First-principles data

formula  space group  functional  energy of formation [eV/atom]
Cs2TlBiCl6  Fm-3m  rSCAN  -1.63
orthorhombic HgSnS2  Amm2  rVV10  -0.28
trigonal Ni3In2  P-3m1  DFT-r2SCAN  -0.03
RbKCu4Cl4I2  Pm  DFT-r2SCAN  -1.06
cubic ZrRuCoGa  F-43m  DFT-r2SCAN  -0.51
cubic Zr6InBi  Pm-3  PET-MAD-S 1.6 (machine-learned potential)  -0.33
Ag2CdBr2I2  P1  DFT-HSE06  -0.70
hexagonal CaTl2Bi2  P63/mmc  DFT-r2SCAN  -0.27